Computed values

When CuCo3Al2 (P4/mmm) is calculated with PBEsol, the unit cell dimension a is 2.824 angstrom, the lattice constant c is 8.357 angstrom, the ρ is 7.335 g cm⁻³, the mean distance to the closest neighbouring atom is 2.429 angstrom and the average nearest-neighbor distance around Cu (CN = 8) is 2.424 angstrom. We ran r²SCAN on ScNiGa$_2$ (010) (No. 63) (14.2 Å film) and found that its specific surface energy is 1.5 J/m^2. When Rb4KF5 (I4/m) is calculated with SevenNet-0 (machine-learned potential), the volume per atom is 23 Å³/atom. When Pt$_4$AgCu$_5$ (101) (No. 123) (5.4 Å film) is calculated with LDA (remark: doubtful: it includes the strain energy of another functional's geometry), the specific surface energy is 2.5 J/m^2. We ran r²SCAN on the P$_{O}$ defect (4-fold site) in TiTa$_3$O$_6$ (No. 148) (1 in 24) (remark: doubtful: the moment doesn't fit the electron count, so bands are partly filled on this k-mesh) and found that its cell spin magnetic moment is 0.778 μ_B and its largest on-site spin moment is 0.058 μ_B. We ran LDA on Cu$_{14}$ZnGe (No. 38) and found that its DOS near E$_F$ (about ±0.4 eV) is 0.303 states/eV per atom. We ran r2SCAN+rVV10 on the Cu$_{Sn}$ defect in LiNbO3-type zinc tin trioxide (1 in 8) and found that its cell spin magnetic moment is 3 μ_B and its largest on-site spin moment is 1.023 μ_B. When the Zn$_{Si}$ defect in Zr$_6$FeSi$_2$ (No. 157) (1 in 6) is calculated with PBEsol, the DOS near E$_F$ (about ±0.4 eV) is 1.058 states/eV per atom. When Pt5PdCo6 (Immm) is calculated with PBEsol, the volume per atom is 13 Å³/atom. We ran PBEsol on the (11-20) surface of NiAuSnSb (P3m1) (10.3 Å film) and found that its DOS near E$_F$ (about ±0.2 eV) is 0.535 states/eV per atom. We ran vdW-DF2 on the He$_{i}$ (q = 0) defect in Sc$_3$Ir$_2$Cu (No. 65) (24-atom cell) and found that its DOS near E$_F$ (about ±0.4 eV) is 0.491 states/eV per atom. When FeB (Cmcm) is calculated with LDA, the DOS near E$_F$ (about ±0.4 eV) is 0.706 states/eV per atom and the spin polarisation near the Fermi level is -48.52 %. When the Sr$_{Ca}$ defect (15-fold site) in Ca$_2$Ni$_{12}$P$_7$ (No. 174) (1 in 4) is calculated with rVV10, the DOS near E$_F$ (about ±0.4 eV) is 0.562 states/eV per atom. When NbNiSi (No. 129) is calculated with r2SCAN+rVV10, the volume per atom is 13 Å³/atom. When Zn$_2$InAl$_2$ (100) (No. 139) (5.9 Å film) is calculated with PBEsol, the DOS near E$_F$ (about ±0.2 eV) is 0.537 states/eV per atom. We ran r2SCAN+D3(BJ) on the Cd$_{In}$ defect in YSc$_2$InN$_4$ (No. 65) (1 in 6) and found that its ΔE$_{sub}$ is 2.0 eV. When Ta$_3$Mo (No. 11) is calculated with r²SCAN, the shortest nearest-neighbor distance is 2.704 angstrom. When a neutral Ar interstitial in SrSn2Te3 (Pmc21) (24-atom cell) is calculated with r²SCAN, the displacement d$_{max}$ of the most displaced host atom is 0.576 angstrom. When Sn substituting for Sc in ScTe (P63/mmc) (25% Sn) is calculated with LDA, the DOS near E$_F$ (about ±0.4 eV) is 0.610 states/eV per atom. When Sc$_4$Pt$_2$AgZn (11-20) (No. 166) (11.6 Å film) is calculated with HSE06, the workfunction is 3.8 eV. When the W$_{Ta}$ defect in Ta$_4$CuGa (No. 124) (1 in 16) is calculated with optB86b-vdW, the DOS near E$_F$ (about ±0.4 eV) is 0.747 states/eV per atom. When Cd$_3$SnTe$_4$ (No. 121) is calculated with r²SCAN, the unit cell dimension a is 6.759 angstrom and the lattice constant c is 13.29 angstrom. We ran HSEsol on MnTa2S6 (C2/m) and found that its calculated electronic band gap is 0.0 eV. We ran PBEsol+DMFT on H6K2Mn (Fm-3m) and found that its largest screened d-shell local moment in the paramagnetic phase is 3.263 μ_B and its maximum equal-time d-shell moment is 3.421 μ_B.